formula & system & functional & remark & final-state energy relative to the isolated neutral dangling bond and gas-phase NH₃ [eV] \\
\hline
near-interface dangling-bond defect on a Si atom bonded to three O atoms, in SiO₂ on (001) silicon (model 3) & 3.6 Å into the amorphous SiO2 from interface 2, total charge 0, reaction: Si• + NH3 → Si-NH2 + H & r2SCAN+rVV10 & one path at one site in one model; the bonds that change differ from those named; the products have a lower arrangement; not checked against measurements & -0.43 \\